Formula; System; Theory; Minimum Re–O interatomic distance in charge state +3 [Å]; Rhenium displacement from the lattice site in the +3 charge state [Å]; Minimum Re–O interatomic distance in charge state +2 [Å]; Rhenium displacement from the lattice site in the +2 charge state [Å]; Minimum Re–O interatomic distance in charge state +1 [Å]; Rhenium displacement from the lattice site in the +1 charge state [Å]
tetragonal O3PbTi; rhenium atom occupying a titanium lattice site (ReTi); r2SCAN; 1.74; 0.23; 1.72; 0.21; 1.81; 0.25